Computed values

- NiRuV [P6̄m2]: vdW-DF DOS within ~0.2 eV of E_F 1.148 states/eV per atom, average electron speed at the Fermi level 2.587 10⁵ m/s